compound & case & functional & remark & result \\
\hline
indium zinc oxide (amorphous, 2 In per 1 Zn) & Zn atom (bonded to 4 O; 3.72 Å from the defect) at interstitial H (charge -1; as H on metal; nearest metals Zn at 2.0 Å, In at 2.0 Å, Zn at 2.0 Å, Zn at 2.3 Å and Zn at 3.1 Å) & LAK on r2SCAN geometries & such values missed their lab check; a learned potential made the glass; it may ionize in a larger cell; usually not the lowest form at this charge & quadrupole coupling C_Q of ⁶⁷Zn 21.1 MHz \\
the reaction Al(CH3)3* → Al(CH3)2* + CH3* on Al-terminated γ-TiAl(110) precovered with 17.5 F per nm² & 1.37 nm² cell & RPBE//rev-vdW-DF2 & the surface itself rearranges; an adsorbed state may be short-lived; the layer has a lower arrangement that the search missed; the barrier may be too high, as the path starts above the reactants' lowest state; the search may have missed a lower arrangement of the layer; may include a further rebuilding of the surface & activation barrier from the adsorbed reactant 0.96 eV \\
O interstitial near the amorphous Al$_2$O$_3$/amorphous In$_3$GaZn$_2$O$_8$ interface & 6.2 Å into the amorphous In3GaZn2O8 from interface 2, bonded to 1 In + 2 O at charge +2, bonded to 2 In + 1 Zn at charge -2 & HSE & one site in one model; a metastable level; this method missed its lab check & transition level above valence band of amorphous In3GaZn2O8 (+1/0) 1.04 eV; transition level below conduction band of amorphous In3GaZn2O8 (+1/0) 1.23 eV; transition level above valence band of amorphous Al2O3 (+1/0) 1.50 eV; transition level below conduction band of amorphous Al2O3 (+1/0) 3.94 eV \\
GaAs & Ca substitutional on Ga, charge -1 & r2SCAN + T-matrix & not checked against measurements; the defect's scattering is probably a little low; a charged defect's resonance can depend on the cell's size & lowest resonant phonon-scattering frequency (sharp or broad, from the scattering phase shifts) 1.4 THz \\